DFT results

The reaction [C4H9S]* + Mo(cht)(CO)3 → [C4H9S]Mo(cht)(CO)2* + CO (Mo(cht)(CO)3 = tricarbonyl(cycloheptatriene)molybdenum) at a full inhibitor layer of butanethiol (bound by BuSH → C4H9S* + ½ H2; 5.6 per nm²) on bare TiN(100) surface (1.78 nm² supercell, gas pressure 10 Pa) was studied in transition-state theory on r2SCAN+rVV10 (remark: not checked against measurements; from a constrained structure, not a true saddle; the reference layer relaxed to a lower form; with estimated vibrations), where its log10 γ (γ = reaction probability per collision) at 250 °C equals -53.3.